Calculations on cubic AlP with DFT (PBE) yield a highest zone-center phonon frequency with LO-TO splitting of 482 cm^-1 and a longitudinal optical phonon frequency at the Γ point of 482 cm^-1. Measurements on it find a zone-centre LO phonon of 62 meV (listed as maximum phonon energy).